optB88-vdW predicts that Ta$_5$W$_3$ (space group #123) (remark: doubtful: it includes the strain energy of another functional's geometry) has an E$_{form}$ of -0.09 eV per atom.